Calculated properties

| formula | system | method | remark | adsorption energy (negative if bound) [eV] |
|---|---|---|---|---|
| H2O2 at the OH-terminated 4H-SiC(0001) surface, one OH per topmost Si | not dissociated, surface concentration 1.02E14 cm-2 | RPBE-D3//r²SCAN+rVV10 | not checked against measurements; an idealized termination | -0.40 |